indium phosphide, thin film exposing the (110) face, ~10 Å thick, outermost P replaced by As by HSE06@PBE => calculated smallest direct gap 1.638 eV
Pb5SeTe4 (space group I4/mmm), (110) surface, 9.6 Å film by DFT (PBE) (remark: doubtful: it includes the strain energy of another functional's geometry) => surface energy 0.2 J/m2
GeSi9 (space group Cm), neutral silicon vacancy defect (site 8 of 9), 30-atom supercell by TASK => net spin moment of the cell 2 μB, largest spin moment on one atom 0.199 μB
KLaSiCO6 (space group Pmn21) by DFT (PBEsol) => density 3.543 g/cm³, mean distance to the nearest neighbour 1.663 Å, lattice constant a 5.458 Å, lattice constant b 6.366 Å, lattice constant c 8.473 Å, mean distance from C to its 3 nearest neighbours 1.300 Å
Sr2TiTaO6 (space group P4/mmm), neutral strontium vacancy defect, relative to the pure elements, supercell of 30 atoms by vdW-DF-C09 (remark: doubtful: it includes the strain energy of another functional's geometry) => formation energy 4.0 eV
Ge3C (space group Cm), antimony on the germanium site (site 1 of 12), 1 out of 36 by MACE-MPA-0 (machine-learned potential) => substitution energy 0.6 eV
baddeleyite (zirconia), (001) facet, slab thickness = 7.8 Å by DFT (PBEsol) => surface energy 1.4 J/m2 [measured: ZrO2 (monoclinic, P21/c): mean surface energy 3.4 J/m² (surface enthalpy, anhydrous surface, averaged over facets, calorimetry on nanoparticles)]
(11-20)-oriented AlB2-type yttrium diboride surface, slab thickness = 11.5 Å by DFT (PBE) => work function 2.9 eV
W2Ag (space group P-3m1), (11-20) surface, 6.9 Å film by DFT-LDA (remark: doubtful: it includes the strain energy of another functional's geometry) => surface energy 2.8 J/m2
Cu2Al3 (space group P-3m1) by DFT (PBEsol) => lattice constant a 4.091 Å, lattice constant c 4.978 Å, density 4.789 g/cm³, mean distance to the nearest neighbour 2.452 Å, shortest distance between two atoms 2.443 Å [measured: a = 4.106, c = 5.094 Å (τ3)]
SnGeSb4Te8 (space group Cm), isolated sheet, 1-layer by PBE+D3(BJ) (remark: doubtful) => ionization potential 5.0 eV
Ba2TaSnO6 (space group P4/mmm), K substituting for Ba, 25% K by DFT (PBEsol) => density of states within about 0.4 eV of the Fermi level 0.076 states/eV per atom